DFT results

Cd<sub>4</sub>ZnSTe<sub>4</sub> (No. 8) / r²SCANh / calculated E<sub>g</sub> (direct): 1.583 eV